| Compound | Symmetry | Method | Result |
|---|---|---|---|
| Mo3PdSe8 | R-3 | SevenNet-l3i5 (machine-learned potential) | formation enthalpy -0.26 eV per atom |
| ordered In$_{0.75}$Ga$_{0.25}$As$_{0.875}$Sb$_{0.125}$ | Cm, no. 8 | r2SCAN meta-GGA | a 7.421 Å; unit-cell parameter b 4.284 Å; c lattice constant 28.18 Å |